Task: estimate the r²SCAN+U result for double perovskite Nd2CoMnO6 (T = 600 K).
Answer: frequency below which heat is carried (50%) 56 cm-1 and frequency below which heat is carried (90%) 208 cm-1

Task: estimate the r²SCAN+U result for CaCrO(PO4) (C2/c) (at 300 K).
Answer: frequency below which heat is carried (50%) 107 cm-1 and frequency below which heat is carried (90%) 410 cm-1

Q: What does r²SCAN give for wollastonite (CaSiO3) (P-1) (T = 600 K)?
A: The frequency below which heat is carried (50%) is 72 cm-1 and the frequency below which heat is carried (90%) is 384 cm-1.

Task: estimate the r²SCAN result for Ba2 In1 O6 Os1 (Fm-3m) (T = 300 K).
Answer: frequency below which heat is carried (50%) 82 cm-1 and frequency below which heat is carried (90%) 187 cm-1

Q: What does r²SCAN give for La4 O1 Se6 V1 (P63mc) (T = 600 K)?
A: The frequency below which heat is carried (50%) is 45 cm-1 and the frequency below which heat is carried (90%) is 138 cm-1.

Q: What does r²SCAN+U give for Mg1 Mo2 O5 (Cmcm) (T = 600 K)?
A: The frequency below which heat is carried (50%) is 73 cm-1 and the frequency below which heat is carried (90%) is 452 cm-1.

Task: estimate the r²SCAN+U result for LaFeO3 perovskite (Pnma) (T = 600 K).
Answer: frequency below which heat is carried (50%) 58 cm-1 and frequency below which heat is carried (90%) 287 cm-1

Q: What does r²SCAN+U give for F6 Ni2 Pd1 (P42/mnm) (T = 300 K)?
A: The frequency below which heat is carried (50%) is 76 cm-1 and the frequency below which heat is carried (90%) is 174 cm-1.

Q: What does r²SCAN give for Lu2 O5 Si1 (P21/c) (T = 300 K)?
A: The frequency below which heat is carried (50%) is 50 cm-1 and the frequency below which heat is carried (90%) is 146 cm-1.

Q: What does r²SCAN+rVV10 give for Se2 Th1 (Pnma) (T = 600 K)?
A: The frequency below which heat is carried (50%) is 39 cm-1 and the frequency below which heat is carried (90%) is 133 cm-1.

Task: estimate the r²SCAN result for Cs1 P2 S7 V1 (C2) (T = 300 K).
Answer: frequency below which heat is carried (50%) 50 cm-1 and frequency below which heat is carried (90%) 253 cm-1

Q: What does r²SCAN give for Cd2 O1 S1 (I-42d) (T = 300 K)?
A: The frequency below which heat is carried (50%) is 38 cm-1 and the frequency below which heat is carried (90%) is 102 cm-1.

Q: What does r²SCAN+rVV10 give for Cd1 Se1 (P63mc) (T = 300 K)?
A: The frequency below which heat is carried (50%) is 28 cm-1 and the frequency below which heat is carried (90%) is 71 cm-1.

Task: estimate the r²SCAN+rVV10 result for LaSeCl (Pnma) (at 600 K).
Answer: frequency below which heat is carried (50%) 54 cm-1 and frequency below which heat is carried (90%) 120 cm-1

Task: estimate the r²SCAN result for Sr3Pd2O6 (C2/c) (at 600 K).
Answer: frequency below which heat is carried (50%) 63 cm-1 and frequency below which heat is carried (90%) 170 cm-1

Q: What does r²SCAN+rVV10 give for Cd4 Mg1 S5 (I-4) (T = 300 K)?
A: The frequency below which heat is carried (50%) is 29 cm-1 and the frequency below which heat is carried (90%) is 48 cm-1.

Task: estimate the r²SCAN+rVV10 result for Al1 Ba3 Sb3 (Cmce) (T = 300 K).
Answer: frequency below which heat is carried (50%) 27 cm-1 and frequency below which heat is carried (90%) 72 cm-1

Q: What does r²SCAN give for Ga1 Re1 Si1 (P4/nmm) (T = 300 K)?
A: The frequency below which heat is carried (50%) is 105 cm-1 and the frequency below which heat is carried (90%) is 190 cm-1.

Q: What does r²SCAN+U give for Ba1 O8 V3 (P21/m) (T = 300 K)?
A: The frequency below which heat is carried (50%) is 113 cm-1 and the frequency below which heat is carried (90%) is 371 cm-1.

Q: What does r²SCAN+U give for In2 O6 Sc1 V1 (R3) (T = 300 K)?
A: The frequency below which heat is carried (50%) is 68 cm-1 and the frequency below which heat is carried (90%) is 162 cm-1.

Q: What does r²SCAN give for NbRhSn (F-43m) (at 300 K)?
A: The frequency below which heat is carried (50%) is 72 cm-1 and the frequency below which heat is carried (90%) is 166 cm-1.

Q: What does r²SCAN+U give for Ni1 O6 Rh1 Y2 (P21/c) (T = 600 K)?
A: The frequency below which heat is carried (50%) is 61 cm-1 and the frequency below which heat is carried (90%) is 217 cm-1.

Task: estimate the r²SCAN+rVV10 result for rhombohedral BS (T = 600 K).
Answer: frequency below which heat is carried (50%) 166 cm-1 and frequency below which heat is carried (90%) 292 cm-1

Task: estimate the r²SCAN result for Ba4RhSbO8 (Cmmm) (at 300 K).
Answer: frequency below which heat is carried (50%) 52 cm-1 and frequency below which heat is carried (90%) 211 cm-1

Q: What does r²SCAN give for Ca3 P4 (Fdd2) (T = 600 K)?
A: The frequency below which heat is carried (50%) is 64 cm-1 and the frequency below which heat is carried (90%) is 130 cm-1.

Q: What does r²SCAN give for Cu1 Er2 O14 S2 Te2 (P-1) (T = 600 K)?
A: The frequency below which heat is carried (50%) is 47 cm-1 and the frequency below which heat is carried (90%) is 395 cm-1.

Task: estimate the r²SCAN+rVV10 result for As3 Ba2 Ta1 (Cmcm) (T = 600 K).
Answer: frequency below which heat is carried (50%) 45 cm-1 and frequency below which heat is carried (90%) 106 cm-1

Task: estimate the r²SCAN result for Mg1 O3 Ti1 (P-1) (T = 600 K).
Answer: frequency below which heat is carried (50%) 72 cm-1 and frequency below which heat is carried (90%) 256 cm-1

Task: estimate the r²SCAN result for Li8 Nb7 O24 Ta1 (R3) (T = 300 K).
Answer: frequency below which heat is carried (50%) 72 cm-1 and frequency below which heat is carried (90%) 192 cm-1

Task: estimate the r²SCAN+rVV10 result for Ag1 Se3 Tl1 U1 (Cmcm) (T = 300 K).
Answer: frequency below which heat is carried (50%) 47 cm-1 and frequency below which heat is carried (90%) 118 cm-1

Q: What does r²SCAN give for Bi2 Cl1 Er1 O4 (P4/mmm) (T = 600 K)?
A: The frequency below which heat is carried (50%) is 61 cm-1 and the frequency below which heat is carried (90%) is 335 cm-1.

Q: What does r²SCAN give for Ca2 La1 O6 Ru1 (Pc) (T = 600 K)?
A: The frequency below which heat is carried (50%) is 51 cm-1 and the frequency below which heat is carried (90%) is 264 cm-1.